Computed values

Compound; Symmetry; Functional; Remark; net spin moment [μB per atom]
Ba5Nb2O9; P63/mmc; r²SCAN; -; 0.00
Na2LaAgB2O6; #14; HSE; -; 0.00
Al2CsI6F; #205; r²SCAN; -; 0.00
SnCaNaCl3F2; #8; r²SCAN; -; 0.00
Be6Cu7; #139; r²SCAN; -; 0.00
Al2GeSiTe2; #160; r²SCAN+rVV10; -; 0.00
BeZn2HgSe4; #82; r²SCAN; -; 0.00
brannerite-type manganese metavanadate; -; r²SCAN+U; the magnetic order is undecided; 0.56
BaGeO2; Cmcm; r²SCAN; -; 0.00
Al2InAs3; #36; r²SCANh; -; 0.00
BiPb2AsF4; #156; rev-vdW-DF2; -; 0.00
CsGa3Se5; P21/c; r²SCAN+rVV10; -; 0.00